Computed values

formula & case & theory & remark & result \\
\hline
β-Si3N4(0001) with 6.0 NH2 and 6.0 NH per nm² & reaction N-H* + SiMe2Cl2 → N-SiMe2Cl* + HCl (first ligand exchange), 1.50 nm² cell & HSE06-D3(BJ)//r2SCAN+rVV10 & r2SCAN+rVV10 missed its lab check on barriers & intrinsic activation energy (adsorbed state to transition state) 0.67 eV; energy of the transition state with respect to the infinitely separated reactants 0.14 eV \\
a-SiO₂ at a surface coverage of 4.1 OH/nm² & reaction O-H* + (O)2Ta(NMe2)3* → (O)3Ta(NMe2)2* + HNMe2 (later ligand exchange; following O-H* + Ta(NMe2)5 → O-Ta(NMe2)4* + HNMe2 and then O-H* + O-Ta(NMe2)4* → (O)2Ta(NMe2)3* + HNMe2; the grafted Ta is bonded to two O of the surface), calculated in a cell of 1.45 square nanometers & HSE06-D3(BJ)//r2SCAN+rVV10 & r2SCAN+rVV10 missed its lab check on barriers; a higher saddle may lie on the way; one patch of a glass that a learned potential made & Ea 0.65 eV; transition-state energy relative to the adsorbed products 0.81 eV; effective activation barrier E_eff (maximum height of any state above any preceding state, desorption included) 0.69 eV \\
Ge-terminated Si(001)-2×1, otherwise clean & reaction C3H7* → H* + C3H6(g) (β-hydride elimination; the group's β H atom goes to a surface Ge atom that is two bonds from its site) at the two atoms of one dimer (Ge-C3H7 and Ge-H), calculated in a cell of 2.36 square nanometers & rev-vdW-DF2//r2SCAN+rVV10 & not checked against measurements; a spin crossing wasn't calculated; a state with two lone dangling bonds may have a lower, spin-polarized form & Ea 1.49 eV; transition-state energy relative to the adsorbed products 0.43 eV; effective activation barrier E_eff (maximum height of any state above any preceding state, desorption included) 1.94 eV \\
(001)-(2×1) surface of Ge, clean away from the reaction site & reaction SH* → S* + H* (decomposition of an adsorbed fragment; the group's H moves to a surface Ge atom that is two bonds from its site, and its S atom bonds to a surface Ge atom that is bonded to its site) at the two atoms of one dimer (Ge-SH and Ge-H), cell cross-section 2.56 nm² parallel to the surface & RPBE//r2SCAN+rVV10 & r2SCAN+rVV10 missed its lab check on barriers; may be too high, as neighbouring dimers tilt alike at a saddle & ΔE‡ (largest minimum-to-saddle-point energy rise) 1.22 eV; activation energy of the reverse step, largest rise from a minimum to a saddle 1.04 eV \\
bare α-Al2O3(0001) & etch step CF4(g) → CF2 (on 1 O) + 2 F (each on 1 Al), with the surface's O-Al formed, and O-Al parted (CF4 breaking its C-F bond), 1.37 nm² cell & r2SCAN+rVV10 & not checked against measurements & barrier height measured from the adsorbed state 1.69 eV; ETS relative to the separated reactants 1.23 eV; barrier height for the reverse reaction 3.75 eV; overall energy barrier (largest energy rise from any state to any later state) 1.69 eV \\
clean Si(001)-(2×1) under +1.5% biaxial strain & reaction Ge2H6(g) → GeH3* + GeH3* (dissociative adsorption; the two halves go to facing atoms of two dimer rows) at whichever two nearby dimer atoms give the lowest path (bare Si and bare Si), cell cross-section 2.44 nm² parallel to the surface & RPBE//r2SCAN+rVV10 & r2SCAN+rVV10 missed its lab check on barriers; a barrierless path may exist; a spin crossing wasn't calculated; the path was followed in a higher electronic state & ΔE‡ (from the adsorbed state) 0.79 eV \\
bare TiN film surface, (100) orientation & reaction AlMe2* → AlMe* + Me* (further dissociation; following AlMe3 → AlMe2* + Me*; the grafted Al is bonded to one N of the surface), cell cross-section 1.16 nm² parallel to the surface & rev-vdW-DF2//r2SCAN+rVV10 & not checked against measurements; its electronic state is in doubt; the saddle may be that of another motion & Ea 1.26 eV; reverse activation barrier Ea(rev) 0.35 eV \\
(2×1) phase of H-covered Ge(001) & reaction GeH4(g) + H* → GeH3* + H2(g) (exchange with a surface group; the molecule's Ge atom gives one of its own H atoms to the leaving group, and takes the surface's) at a surface Sn atom next to Ge, cell cross-section 2.56 nm² parallel to the surface & r2SCAN+rVV10 & not checked against measurements & ΔE‡ (from the adsorbed state) 2.07 eV; TS energy vs. separated reactants 1.87 eV; ΔE‡_overall, largest rise from any state to a subsequent one, desorption step included 2.07 eV \\